The reaction [C2H3O2]* + HfCp2Me2 → Me* + [C2H3O2]Hf(C5H5)2Me* (HfCp2Me2 = bis(cyclopentadienyl)dimethylhafnium) at a full inhibitor layer of acetic acid (bound by AcOH → C2H3O2* + ½ H2; 7.6 per nm²), less one molecule per cell, on bare Ru(0001) (1.57 nm² cell, gas at 10 Pa) was studied in transition-state theory on rev-vdW-DF2//r²SCAN+rVV10 (remark: not checked against measurements; a product has no bond to the surface, and might desorb; an unconfirmed saddle; with estimated vibrations), where its log10 of the rate constant of the reverse reaction in s⁻¹ at 250 °C equals -13.3.